Computed values

amorphous Al₂O₃ surface at a coverage of 7.2 F atoms per nm², surface Al atom (bonded to 2 F and 3 O; 1.6 Å below the adsorbate-free surface's top heavy atom; one of 2 alike) beside reacted BCl3 (split into BCl2 (on O) and Cl (on Al)), coverage 0.90 per nm² by r2SCAN ΔSCF on r2SCAN+rVV10 geometries (remark: its lab check passed, but had no case like this; one small patch, and a learned potential made the glass; the surface is metastable, as it has a lower form; other products may be lower) => core-level Al 2p3/2 binding-energy shift (relative to the substrate's own line) 0.80 eV, initial-state part of the Al 2p3/2 shift (relative to the substrate's own line) 0.52 eV, final-state (screening) part of the Al 2p3/2 shift (relative to the substrate's own line) 0.28 eV